DFT results

clean GaAs(110), reaction AsH3(g) → AsH2* + H* (dissociative adsorption; AsH2 goes to the Ga atom and H to the As atom) at two top atoms that face each other across a trough (bare Ga and bare As), 1.35 nm² cell by r2SCAN+rVV10 -> r(As-Ga), bond formed, in the product geometry 2.45 Å, r(H-As), bond formed, in the product geometry 1.51 Å